* bare Ru(0001) relative to amorphous Al₂O₃ carrying F at 7.2 nm⁻², initial uptake of bis(cyclopentadienyl)ruthenium with no inhibitor, precursor pressure of 10 Pa: transition-state theory on r²SCAN+rVV10 (no better than guessing on published processes) (remark: this method missed its lab check on sticking probabilities; first steps on ideal surfaces, not a film's selectivity; one patch of a glass that a learned potential made; the limits are for a further step that takes 1 s or no time; the slab has a lower form; this approach missed its lab check on selectivity; uptake on Ru(0001) may be too high; uptake on fluorinated Al2O3 may be too low) lower limit of the log₁₀ uptake-rate ratio, Ru(0001) to fluorinated Al₂O₃, at 150 °C 31.2, lower limit of the log₁₀ uptake-rate ratio, Ru(0001) to fluorinated Al₂O₃, at 250 °C 26.1, lower limit of the log₁₀ uptake-rate ratio, Ru(0001) to fluorinated Al₂O₃, at 350 °C 22.6, upper limit of log10 of the uptake rate on Ru(0001) over that on fluorinated Al₂O₃ at 150 °C 38.9, upper limit of log10 of the uptake rate on Ru(0001) over that on fluorinated Al₂O₃ at 250 °C 34.7, upper limit of log10 of the uptake rate on Ru(0001) over that on fluorinated Al₂O₃ at 350 °C 31.8